Simulation summary

formula & symmetry & system & functional & vacuum work function [eV] \\
\hline
Ni$_9$W$_4$ & R$\bar{3}$m & (10$\bar{1}$1) slab, 7.9 Å film & DFT-r2SCAN & 4.75 \\